{"compound": "rhombohedral AuAg12Sn6", "space_group": "R-3", "system": "neutral silver interstitial (Ag_i), 38-atom cell, μi = μi(pure element)", "method": "SevenNet-l3i5 (machine-learned potential)", "defect formation enthalpy ΔHf [eV]": -0.1}
{"compound": "orthorhombic Pd6AuCu2Sn3", "space_group": "Pmmm", "system": "neutral copper antisite on the tin site (Cu_Sn) (next to 2 Au, 2 Cu and 8 Pd), 24-atom cell, μi = μi(pure element)", "method": "HSE06", "remark": "doubtful: it includes the strain energy of another functional's geometry", "defect formation enthalpy ΔHf [eV]": 0.6}
{"compound": "tetragonal Sr2AuAg3Al4", "space_group": "P-4m2", "system": "neutral aluminum antisite on the silver site (Al_Ag) (5-fold site), 30-atom cell, μi = μi(pure element)", "method": "r2SCAN+SOC", "remark": "doubtful: it includes the strain energy of another functional's geometry", "defect formation enthalpy ΔHf [eV]": -0.1}
{"compound": "tetragonal RuRh6Pd", "space_group": "P4/mmm", "system": "neutral rhodium antisite on the palladium site (Rh_Pd), 32-atom cell, μi = μi(pure element)", "method": "LDA", "remark": "doubtful: it includes the strain energy of another functional's geometry", "defect formation enthalpy ΔHf [eV]": -0.1}
{"compound": "monoclinic Ti6C5O", "space_group": "C2/m", "system": "neutral titanium-site vacancy (V_Ti) (site 1 of 2), 36-atom cell, μi = μi(pure element)", "method": "r2SCAN", "defect formation enthalpy ΔHf [eV]": 7.0}
{"compound": "Cd3HgTe4", "space_group": "P3m1", "system": "neutral Cd vacancy (site 3 of 3), 32-atom cell, from the pure elements", "method": "LDA", "remark": "doubtful: it includes the strain energy of another functional's geometry", "defect formation enthalpy ΔHf [eV]": 2.6}
{"compound": "orthorhombic In4NPAs2", "space_group": "Pmm2", "system": "neutral phosphorus antisite on the indium site (P_In) (next to 2 N), 32-atom cell, μi = μi(pure element)", "method": "HSE06", "remark": "doubtful: it includes the strain energy of another functional's geometry", "defect formation enthalpy ΔHf [eV]": 1.2}
{"compound": "trigonal ordered In0.75Al0.25Sb", "space_group": "P3m1", "system": "neutral antimony-site vacancy (V_Sb) (site 4 of 4), 32-atom cell, μi = μi(pure element)", "method": "r2SCAN", "defect formation enthalpy ΔHf [eV]": 2.7}
{"compound": "orthorhombic Ti2TaMoS8", "space_group": "Imm2", "system": "neutral tantalum antisite on the titanium site (Ta_Ti), 24-atom cell, μi = μi(pure element)", "method": "rev-vdW-DF2", "remark": "doubtful: it includes the strain energy of another functional's geometry", "defect formation enthalpy ΔHf [eV]": 0.4}
{"compound": "Hf2Fe2Zn", "space_group": "P4/mbm", "system": "neutral Zn vacancy, 30-atom cell, from the pure elements", "method": "r2SCAN", "defect formation enthalpy ΔHf [eV]": 2.6}
{"compound": "Mo2Se3Te", "space_group": "P3m1", "system": "neutral Mo-on-Se antisite (site 2 of 3), 24-atom cell, from the pure elements", "method": "rev-vdW-DF2", "defect formation enthalpy ΔHf [eV]": 4.7}
{"compound": "rhombohedral Na2Li2SrP2", "space_group": "R-3m", "system": "neutral sodium antisite on the lithium site (Na_Li), 49-atom cell, μi = μi(pure element)", "method": "PBEsol", "defect formation enthalpy ΔHf [eV]": 0.8}